According to rev-vdW-DF2, a neutral Se-on-W antisite (next to 4 S and 2 Se) in NbW3S2Se6 (Imm2) (24-atom cell, from the pure elements) (remark: doubtful: it includes the strain energy of another functional's geometry) has a defect formation energy of 4.27 eV.
At the r²SCAN level, As substituting for Sb in EuMg2Sb2 (P-3m1) (25% As) shows a mean density of states in a window of roughly ±0.4 eV centred on E_F of 1.263 states/eV per atom, a spin polarisation of the electronic states near the Fermi level of 98.44 %, a M_tot per cell of 14 Bohr magnetons and a maximum spin magnetic moment on a single atom of 6.555 Bohr magnetons.
At the r²SCAN level, a (11-20)-oriented surface of CaVGe3 (P6_3/mmc) (12.3 Å thin film) (remark: doubtful: the cells may be in different spin or electronic states, so their differences needn't come from the stated change) shows a surface energy per unit area of 1.32 J m⁻².
According to r²SCAN, a Nb-on-Au substitution in purple gold (AuAl2) (1 in every 8 substituted) has a substitution energy of 3.31 eV.
According to GGA-PBEsol, an As-on-Ge substitution (site 2 of 8) in ordered Sn0.25Si0.25Ge0.5 (P3m1) (1 in every 24 substituted) has a calculated HOMO-LUMO energy gap ΔE_HL of 0.000 eV.
At the GGA-PBEsol level, a (100)-oriented surface of SrPd2GaSi (P4/nmm) (6.4 Å thin film) shows a WF of 3.60 eV.
According to GGA-PBEsol, a (311)-oriented surface of alpha-Po (6.0 Å thin film) has a WF of 4.55 eV.
According to rVV10, ZrReS4 (C2/m) has a ΔH_f of -1.02 eV atom⁻¹.
According to AM05, CaLaPtSi (Pm) (remark: doubtful: it includes the strain energy of another functional's geometry) has a ΔH_f of -0.81 eV atom⁻¹.
At the HSE12 level, a Ga-on-Pd substitution (site 2 of 2) in Na2Pd3O4 (Immm) (1 in every 12 substituted) (remark: doubtful) shows a M_tot per cell of 0.500 Bohr magnetons and a maximum spin magnetic moment on a single atom of 0.376 Bohr magnetons.
At the rMS-RPBEl level, a (0001)-oriented surface of V4Mo3 (R-3m) (6.2 Å thin film) shows a mean density of states in a window of roughly ±0.2 eV centred on E_F of 1.490 states/eV per atom.
At the WC level, the (010) surface of LiAs (P21/c) (10.5 Å film) shows a WF of 4.17 eV.
At the r²SCAN level, Fe4Co3Ni9 (P-4m2) shows a mean density of states in a window of roughly ±0.4 eV centred on E_F of 0.581 states/eV per atom, a spin polarisation of the electronic states near the Fermi level of -51.23 % and a maximum spin magnetic moment on a single atom of 3.204 Bohr magnetons.
At the HSE level, a (001) film of Nb2Ru (about 10 Å thick) shows a mean density of states in a window of roughly ±0.2 eV centred on E_F of 1.188 states/eV per atom.
At the r²SCAN level, the (100) surface of CsAg3Se2 (C2/m) (7.6 Å film) shows an ionization potential of 3.79 eV.
At the DFT-LDA level, a neutral Ti vacancy in ZrTi3N (Pm-3m) (40-atom cell, from the pure elements) (remark: doubtful: it includes the strain energy of another functional's geometry) shows a defect formation energy of 3.90 eV.
At the GGA-PBEsol level, a neutral Sn-on-Pb antisite defect (site 2 of 2) in Pb2CdSnTe4 (P4mm) (32 atoms per supercell, pure elements as reference) shows a defect formation energy of 0.11 eV.
At the rVV10 level, ThBrCl (P2_1/m) shows an isotropic shear modulus μ (Hill approximation) of 17.11 GPa, an aggregate Young's modulus Y (VRH) of 43.55 GPa and a polycrystalline Poisson's ratio ν (Hill average) of 0.273.
According to GGA-PBEsol, Ru4Co4Si3Ge (Pm) has a volume of 11.8 Å³/atom.
According to revTPSS, SnGe5Si2 (I-4) (remark: doubtful: it includes the strain energy of another functional's geometry) has a ΔH_f of 0.03 eV atom⁻¹.
According to GGA-PBEsol, the neutral Y vacancy (14-fold site) in Mg3Y4Ir (P4/mmm) (32 atoms/cell) has a mean density of states in a window of roughly ±0.4 eV centred on E_F of 0.857 states/eV per atom.
At the r²SCAN+SOC level, the (100) surface of Ga4AlPSb4 (Imm2) (8.5 Å film) (remark: doubtful: it includes the strain energy of another functional's geometry) shows a surface energy per unit area of 0.60 J m⁻².
According to PBEsol+DMFT, a (10-10)-oriented surface of CdCo2F6 (P-31m) (13.4 Å thin film) has a largest local d moment surviving at long times in the paramagnet of 2.945 Bohr magnetons and a largest instantaneous d-shell moment m_inst of 2.957 Bohr magnetons.
According to HSE, a neutral Cu-on-Al antisite (next to 4 Al and 8 Cu) in Cu7GaAl4 (P-1) (24-atom cell, from the pure elements) (remark: doubtful: it includes the strain energy of another functional's geometry) has a defect formation energy of -0.04 eV.
At the r²SCAN level, the neutral In vacancy in Sr3InO (Pmma) (30 atoms per supercell, pure elements as reference) shows a defect formation energy of 1.41 eV.
According to LAK, ordered Sr0.5Ca0.5PtSi0.5Ge2.5 (Amm2) (remark: doubtful: it includes the strain energy of another functional's geometry) has a ΔH_f of -0.53 eV atom⁻¹.
At the rVV10 level, a neutral Ag-on-Al antisite in Ag5Al (P4/mmm) (24-atom cell, Ag-rich) (remark: doubtful: it includes the strain energy of another functional's geometry) shows a defect formation energy of 0.16 eV.
At the PBEsol+DMFT level, ScMnPt2 (P4/mmm) shows a largest local d moment surviving at long times in the paramagnet of 3.713 Bohr magnetons and a largest instantaneous d-shell moment m_inst of 3.833 Bohr magnetons.
At the HSE level, an As-on-Al substitution (site 2 of 2) in Al4Zr2C5 (R-3m) (1 in every 12 substituted) shows a mean density of states in a window of roughly ±0.4 eV centred on E_F of 0.066 states/eV per atom.
At the MS-B86bl level, a neutral O interstitial in Fe3C (P6322) (24-atom cell) shows a mean density of states in a window of roughly ±0.4 eV centred on E_F of 0.663 states/eV per atom, a spin polarisation of the electronic states near the Fermi level of -31.38 %, a M_tot per cell of 40.09 Bohr magnetons and a maximum spin magnetic moment on a single atom of 2.394 Bohr magnetons.
According to r²SCAN, Ta8Co3NiAl12 (R-3m) has a volume of 14.5 Å³/atom.
At the r²SCAN level, P substituting for Te in In3SbTe2 (C2/m) (1 in 10) (remark: doubtful: it includes the strain energy of another functional's geometry) shows a substitution energy of 0.79 eV.